1. formation of the AlH(OH)⁺/OH⁻ ion pair in electron collisions with free AlH(OH)<sub>2</sub> molecules: B2GP-PLYP-D3(BJ)//ωB97X-D3(BJ) (remark: not checked against measurements) thermochemical threshold E<sub>th</sub>(0 K) 10.82 eV
2. gas-phase dissociative electron attachment e⁻ + Ta(NtBu)(NEt2)2 → Ta(NEt2)2 + NtBu⁻: PBE0-D3(BJ)//ωB97X-D3(BJ) (remark: not checked against measurements) thermochemical threshold E<sub>th</sub>(0 K) 5.67 eV
3. dipolar dissociation (DD) channel e⁻ + InCl<sub>2</sub>(OCH<sub>2</sub>CF<sub>3</sub>) → Cl⁻ + [InCl(OCH<sub>2</sub>CF<sub>3</sub>)]⁺ + e⁻ (gas phase): ωB97M-V//ωB97X-D3(BJ) (remark: not checked against measurements) thermochemical threshold E<sub>th</sub>(0 K) 7.86 eV
4. BS(g) + e⁻ → B⁻(g) + S(g): ωB97M-V//ωB97X-D3(BJ) (remark: not checked against measurements) thermochemical threshold E<sub>th</sub>(0 K) 5.41 eV